Within PBEsol + SOC, ScPtGe (space group Pnma) is found to have a plasma energy of 3.6 eV, a root mean square Fermi speed of 0.47 ×10⁶ m/s, a states of both spins at Fermi level of 0.38 per eV per atom, an electron phonon coupling lambda of 0.44, a transport electron phonon coupling of 0.44 and a phonon energy below which half of the transport coupling lies of 13 meV.